First-principles data

r2SCAN meta-GGA predicts that the (11-20) facet of MnFe2Ni [No. 166] (4.9 Å film) (remark: doubtful) has a surface energy per unit area of 2.10 J m-2.

PBEsol+DMFT gives Ti2Co3Ga [No. 164] a largest persistent d-electron local moment in the paramagnet of 0.517 μB, a largest instantaneous d-shell magnetic moment of 1.602 μB and a quasiparticle mass enhancement of 1.764.

PET-OMAD-S (machine-learned potential) gives a neutral P self-interstitial in InGa5P6 [No. 146] (24-atom cell, from the pure elements) a defect formation energy of 2.71 eV.

r2SCAN meta-GGA predicts that Cl replacing Ge in pyrite-type GeN2 (1 in 8) has a total magnetic moment per cell of 1 μB and a largest local spin magnetic moment μ_spin of 0.365 μB.

HSE12 gives the (001) surface of AuAsTe [C2/m] (19.7 Å film) (remark: doubtful: this k-mesh is coarse for a metal) an electron work function of 4.67 eV.

rVV10 predicts that HfSnSSe3 [No. 6] has a lowest optical phonon frequency at Γ (imaginary shown as negative) of 41.60 cm⁻¹.

DFT (PBEsol) gives YSc2ZrSb2 [I4mm] a volume per atom of 23.2 Å³/atom.

mBEEF gives Lu replacing Sn in manganese distannide [No. 140] (1 in 16) (remark: doubtful: it includes the strain energy of another functional's geometry) a substitutional energy of -1.00 eV.